Calculated properties

We ran PET-OMat-S (machine-learned potential) on Y$_2$HgAl [P4/mmm, No. 123] and found that its G$_{VRH}$ is 31.60 GPa, its Hill Young's modulus E$_H$ is 81.23 GPa, its elastic stiffness coefficient c$_{11}$ is 83.26 GPa, its elastic stiffness coefficient c$_{12}$ is 51.31 GPa, its elastic stiffness coefficient c$_{13}$ is 53.09 GPa and its elastic stiffness coefficient c$_{33}$ is 86.02 GPa.
When Co$_6$N [P$\bar{3}$1m, No. 162] is calculated with MACE-MPA-0 (machine-learned potential), the G$_{VRH}$ is 88.38 GPa, the Hill Young's modulus E$_H$ is 228.1 GPa, the elastic stiffness coefficient c$_{11}$ is 311.1 GPa, the elastic stiffness coefficient c$_{12}$ is 126.8 GPa, the elastic stiffness coefficient c$_{13}$ is 108.8 GPa and the elastic stiffness coefficient c$_{33}$ is 320.5 GPa.
When Sc$_2$CI$_2$ [P$\bar{3}$m1, No. 164] is calculated with rev-vdW-DF2, the G$_{VRH}$ is 25.78 GPa, the Hill Young's modulus E$_H$ is 64.30 GPa, the elastic stiffness coefficient c$_{11}$ is 134.5 GPa, the elastic stiffness coefficient c$_{12}$ is 37.06 GPa, the elastic stiffness coefficient c$_{13}$ is 10.12 GPa and the elastic stiffness coefficient c$_{33}$ is 50.57 GPa.
When Cu4PbSiS4Se2 [Cm] is calculated with PET-MAD-S 1.6 (machine-learned potential), the G$_{VRH}$ is 20.65 GPa, the Hill Young's modulus E$_H$ is 55.92 GPa, the ν$_{VRH}$ is 0.354, the longitudinal sound speed in the polycrystalline material is 4.165 km/s, the transverse acoustic velocity v$_T$ in polycrystalline form is 1.978 km/s and the θ$_D$^el is 242.7 K.
When FeGaAl [I4mm, No. 107] is calculated with DFT-PBEsol, the G$_{VRH}$ is 99.62 GPa, the Hill Young's modulus E$_H$ is 247.3 GPa, the elastic stiffness coefficient c$_{11}$ is 252.5 GPa, the elastic stiffness coefficient c$_{12}$ is 117.7 GPa, the elastic stiffness coefficient c$_{13}$ is 118.0 GPa and the elastic stiffness coefficient c$_{33}$ is 224.5 GPa.
We ran vdW-DF-cx on CdZn$_2$S$_2$Se [R3m, No. 160] and found that its G$_{VRH}$ is 21.08 GPa, its Hill Young's modulus E$_H$ is 56.93 GPa, its elastic stiffness coefficient c$_{11}$ is 92.60 GPa, its elastic stiffness coefficient c$_{12}$ is 51.05 GPa and its elastic stiffness coefficient c$_{13}$ is 42.05 GPa.
When Ni$_2$Ge$_3$ [C2/c, No. 15] is calculated with PET-OMat-S (machine-learned potential), the G$_{VRH}$ is 31.36 GPa, the Hill Young's modulus E$_H$ is 85.39 GPa, the ν$_{VRH}$ is 0.361, the longitudinal sound speed in the polycrystalline material is 4.526 km/s, the transverse acoustic velocity v$_T$ in polycrystalline form is 2.109 km/s and the θ$_D$^el is 281.8 K.
We ran PET-OMat-S (machine-learned potential) on VCo$_2$ [Immm, No. 71] (on the lattice of VPt2) and found that its G$_{VRH}$ is 43.06 GPa, its Hill Young's modulus E$_H$ is 112.7 GPa, its ν$_{VRH}$ is 0.309, its longitudinal sound speed in the polycrystalline material is 4.951 km/s, its transverse acoustic velocity v$_T$ in polycrystalline form is 2.603 km/s and its θ$_D$^el is 353.7 K.